BaSr2TiO5 in P4/ncc, tetragonal, (111) surface
functional: r2SCAN+U
surface energy: 0.95 J/m2